DFT results

We ran SCAN on ordered RbSnCl2.5Br0.5 (Cmmm) (remark: doubtful: it includes the strain energy of another functional's geometry) and found that its enthalpy of formation is -1.53 eV atom⁻¹.

When Sc5N4P (I4/m) is calculated with DFT-PBEsol (remark: doubtful: it includes the strain energy of another functional's geometry), the enthalpy of formation is -1.77 eV atom⁻¹.

We ran DFT (LDA) on ZrSe2 (P21/c) (remark: doubtful: it includes the strain energy of another functional's geometry) and found that its enthalpy of formation is -1.32 eV atom⁻¹.

We ran PBE+D3(BJ) on ordered Hf0.75Zr0.25S2 (P-3m1) and found that its enthalpy of formation is -1.69 eV atom⁻¹.

We ran PBE+D3(BJ) on TaWSe4 (Pmmn) and found that its enthalpy of formation is -0.67 eV atom⁻¹.

We ran PBE+D3 on Al2BP3 (I-4m2) (remark: doubtful: it includes the strain energy of another functional's geometry) and found that its enthalpy of formation is -0.40 eV atom⁻¹.

When In2CTe (R3m) is calculated with DFT (r2SCAN) (remark: doubtful: it includes the strain energy of another functional's geometry), the enthalpy of formation is 0.36 eV atom⁻¹.

We ran DFT (LDA) on LaRu2P2 (I4/mmm) (remark: doubtful: it includes the strain energy of another functional's geometry) and found that its enthalpy of formation is -1.08 eV atom⁻¹.

Experimentally, CeO2 (Fm-3m) has a formation enthalpy of -1088.7 kJ/mol (298 K). We ran MACE-MPA-0 (machine-learned potential) on CeO2 (I41/amd) and found that its enthalpy of formation is -3.47 eV atom⁻¹.

Measurements on Al2O3 (R-3c) find a formation enthalpy of -1669.8 kJ/mol (α, 298 K). When sapphire (Al2O3) is calculated with DFT-PBE, the enthalpy of formation is -3.00 eV atom⁻¹.

We ran PET-OMAD-S (machine-learned potential) on ordered Pd6ZrGe0.5Si1.5 (P-6) and found that its enthalpy of formation is -0.70 eV atom⁻¹.

Measurements on TiAl (L10 (γ), P4/mmm) find a formation enthalpy of -75.3 kJ/mol, or -0.39 eV/atom (298 K). We ran MACE-MPA-0 (machine-learned potential) on TiAl (Amm2) and found that its enthalpy of formation is -0.28 eV atom⁻¹.